Simulation summary

HSE06 hybrid DFT run on CsRbCa2Bi2 (P4mm, No. 99), neutral bismuth vacancy (site 1 of 2), 24-atom simulation cell, with respect to the elemental phases (remark: doubtful: it includes the strain energy of another functional's geometry) finished: E_f = 3.7 eV
HSE06 hybrid DFT run on Tl2CSe2S (Cc) (remark: doubtful: it includes the strain energy of another functional's geometry) finished: energy relative to the composition-weighted average of Tl2CS3 and Tl2CSe3 in their C2/c forms = -4.443 meV atom⁻¹
HSE06 hybrid DFT run on D022 NbAl3 (I4/mmm), neutral Al-on-Nb antisite, 36-atom cell, Nb-rich (remark: doubtful: it includes the strain energy of another functional's geometry) finished: E_f = 4.4 eV
DFT (PBEsol) run on hexagonal gadolinium indate, fluorine-on-oxygen substitution (site 4 of 4), site fraction 1/18 finished: ΔE_sub = -0.4 eV